## C15 Co2Ti [No. 227], K incorporated on the Ti sublattice, 1 in 8
DFT-LDA results
mean density of states in a window of roughly ±0.4 eV centred on E_F: 1.347 states/eV per atom